In5PAs3Sb in R3m
functional: PET-MAD-S 1.6 (machine-learned potential)
bulk modulus: 54 GPa

ZnSiPAs, (11-20) surface slab, about 8 Å thick (on the ordered crystal's own axes)
functional: optB86b-vdW
ionization energy: 5.10 eV

FeB-type hafnium monosilicide in Pnma, Nb-on-Hf substitution, 25% Nb
functional: DFT-r2SCAN
lattice constant a: 6.785 Å
lattice constant b: 3.754 Å
lattice constant c: 5.181 Å
mean distance from the doped site to its 7 nearest neighbours: 2.701 Å
change in volume per atom: -2.499 %

(100)-oriented IrPtO4 surface in P-421m, 4.6 Å film
functional: DFT-PBEsol
remark: doubtful: it includes the strain energy of another functional's geometry
surface energy: 1.71 J/m2

ZnCdO2, (110) film, about 9 Å thick ({100} on the underlying cubic axes)
functional: DFT-PBE
work function: 4.83 eV

MnFePtNi in R3m
functional: MACE-MPA-0 (machine-learned potential)
remark: not the ground state
volume: 12.9 Å³/atom

W2MoTe3SSe2, 2D sheet
functional: DFT-r2SCAN
energy of formation: -0.41 eV/atom

InGa2P3 in Imm2, (010) surface, 5.9 Å film
functional: optB88-vdW
remark: doubtful: it includes the strain energy of another functional's geometry
surface energy: 0.92 J/m2

Na2LiNi3O6 in P-1, (001) surface, 12.4 Å film
functional: DFT-PBE
remark: doubtful: it includes the strain energy of another functional's geometry
surface energy: 0.48 J/m2

(001)-oriented silver diphosphide surface in P21/c, 14.2 Å film
functional: DFT-PBE
computed smallest direct gap: 0.363 eV

Cu2Ga2S3Se in C2, neutral Cu antisite on the Ga site, 32-atom cell, from the pure elements
functional: PBEsol+D3(BJ)
remark: doubtful: it includes the strain energy of another functional's geometry
defect formation energy: 1.81 eV

BST50 in P4mm
functional: DFT-PBEsol
remark: doubtful: it includes the strain energy of another functional's geometry
energy of formation: -3.20 eV/atom